Simulation summary

Formula  Symmetry  Method  Color coordinate L*  CIELAB a*  CIELAB b*  C* (CIELAB color)
Ca2N2F  C2/c  r2SCAN  53  20  27  34
Tb2Mg  I4/mmm  r2SCAN  80  -1  -4  4
Y2Pt12Si7  P-3  r2SCAN  75  3  4  5
SrAl5  P6/mmm  r2SCAN  87  -1  -4  4
Ca2Pd2Sn  Immm  r2SCAN  78  2  8  8
ScZn2Al  Ama2  r2SCAN  81  0.00  2  2
NiRh5Se8  F-43m  r2SCAN  76  -2  4  4
La2Au4GaSi3  P-4m2  r2SCAN  76  -2  -1  2
Sc4Ni7Ge6  Im-3m  r2SCAN  76  -1  4  5
Ca2Mg3Pt2Ga  Cm  r2SCAN  80  5  5  7
Ti4CuGaN2  P-6m2  r2SCAN  76  -1  -2  3
ScPdSn2  P4/mmm  r2SCAN  81  0.00  1  1